{"formula": "CaCo4Sn6 (001) surface", "sg": "I-42m", "case": "13.9 Å thick film", "xc": "HSE06 hybrid DFT", "remark": "doubtful: it includes the strain energy of another functional's geometry", "specific surface energy [J m⁻²]": 1.2}
{"formula": "CoRh4 (110) surface", "sg": "I4/m", "case": "4.2 Å thick film", "xc": "r2SCAN meta-GGA", "specific surface energy [J m⁻²]": 2.5}
{"formula": "HfTi2O", "sg": "Cmmm", "case": "(100) surface, 9.2 Å film", "xc": "r2SCAN+D3(BJ)", "specific surface energy [J m⁻²]": 2.4}
{"formula": "AgY4Zn (110) surface", "sg": "P4/mmm", "case": "5.0 Å thick film", "xc": "GGA-PBEsol", "specific surface energy [J m⁻²]": 1.0}
{"formula": "BaIS (010) surface", "sg": "C2/m", "case": "9.5 Å thick film", "xc": "PET-OMat-S (machine-learned potential)", "specific surface energy [J m⁻²]": 0.2}
{"formula": "CCrMoSi2Y2 (010) surface", "sg": "Cm", "case": "5.6 Å thick film", "xc": "r2SCAN+rVV10", "remark": "doubtful: it includes the strain energy of another functional's geometry", "specific surface energy [J m⁻²]": 2.3}
{"formula": "AlPd2Y2 (100) surface", "sg": "P4/mbm", "case": "11.1 Å thick film", "xc": "GGA-PBEsol", "specific surface energy [J m⁻²]": 1.5}
{"formula": "IrLaPtSi2 (100) surface", "sg": "P4/nmm", "case": "4.2 Å thick film", "xc": "mBEEF", "remark": "doubtful: it includes the strain energy of another functional's geometry", "specific surface energy [J m⁻²]": 1.6}
{"formula": "AgCa2Pd2 (100) surface", "sg": "Immm", "case": "4.5 Å thick film", "xc": "GGA-PBEsol", "specific surface energy [J m⁻²]": 1.1}
{"formula": "In3Te (001) surface", "sg": "Pnma", "case": "12.9 Å thick film", "xc": "r2SCAN meta-GGA", "remark": "doubtful", "specific surface energy [J m⁻²]": 0.3}
{"formula": "Cs3F2Cl", "sg": "P-3m1", "case": "(10-10) surface, 11.4 Å film", "xc": "DFT-LDA", "remark": "doubtful: it includes the strain energy of another functional's geometry", "specific surface energy [J m⁻²]": 0.3}
{"formula": "Al3V2 (001) surface", "sg": "P4_132", "case": "8.3 Å thick film", "xc": "DFT-LDA", "remark": "doubtful: it includes the strain energy of another functional's geometry", "specific surface energy [J m⁻²]": 2.0}
{"formula": "Y5IrZn4", "sg": "P4/mmm", "case": "(110) surface, 7.4 Å film", "xc": "r2SCAN+SOC", "remark": "doubtful: it includes the strain energy of another functional's geometry", "specific surface energy [J m⁻²]": 1.2}
{"formula": "Ag2CdSSe3Si (010) surface", "sg": "Cm", "case": "12.2 Å thick film", "xc": "PET-OMat-S (machine-learned potential)", "specific surface energy [J m⁻²]": 0.3}
{"formula": "AsGa3P2 (010) surface", "sg": "Cc", "case": "17.5 Å thick film", "xc": "HSE06 hybrid DFT", "specific surface energy [J m⁻²]": 0.8}
{"formula": "HgKTeTl (110) surface", "sg": "F-43m", "case": "5.7 Å thick film", "xc": "vdW-DF-cx", "remark": "doubtful: it includes the strain energy of another functional's geometry", "specific surface energy [J m⁻²]": 0.4}